Simulation summary

We ran r2SCAN+rVV10 on the NbS₃-HP (201̄) surface and found that its surface energy is 0.3 J/m².
When the (0001) surface of RbHf2TaN4 (P63mc) is calculated with r²SCAN, the surface energy is 0.1 J/m².
We ran GGA-PBEsol on the SnGaPd (110) surface (No. 216) and found that its work function is 4.5 eV.
When SnAgLa₃S₇ (No. 173) is calculated with HSE, the calculated band gap is 3.0 eV.
When Sr₅CsN₁₀ (No. 129) is calculated with r2SCAN+rVV10, the formation energy is -0.7 eV per atom.
We ran HSE on MgAc₂O₄ (No. 139) and found that its formation energy is -3.1 eV per atom.
We ran HSE on YLaBaSiO₃N₂ (No. 69) and found that its calculated band gap is 2.8 eV.
We ran r²SCAN on the (001) surface of Ce2ZnZr5N10 (Cm) (remark: may be polar) and found that its surface energy is 1.4 J/m².
We ran r²SCAN on Ni₁₅ScLa₄₇B (No. 8) (no spin) and found that its volume is 30 Å³ per atom.
When the (10-1) surface of P4O6 (P21/m) is calculated with r2SCAN+rVV10, the surface energy is 0.1 J/m².
When CsY2Zr3N6 (P-3m1) is calculated with r2SCAN+rVV10, the magnetic moment is 0.0 μB per atom.
When zircon (ZrSiO₄) is calculated with r²SCAN, the formation energy is -3.4 eV per atom. When ZrSiO4 (I41/amd) is measured, the formation enthalpy is -2031.2 kJ/mol, or -3.5087 eV/atom (α, 298 K).
We ran r²SCAN on MgFeIr2 (P4/mmm) (remark: with spin-orbit coupling) and found that its energy above competing phases is 43 meV/atom.
When BTe (No. 12) is calculated with HSE, the calculated least direct gap is 2.62 eV, the calculated band gap with spin-orbit coupling is 2.31 eV, the density is 4.89 g/cm³ and the energy above competing phases is 88 meV/atom.
When ordered WTe₁.₇₅Se₀.₂₅ (No. 186) is calculated with HSE, the calculated least direct gap is 1.28 eV and the calculated band gap with spin-orbit coupling is 0.99 eV.
When a neutral Ca vacancy defect in Au₂CaRbAs₂ (No. 194) (Ca-rich) is calculated with r²SCAN, the formation energy is 4.6 eV.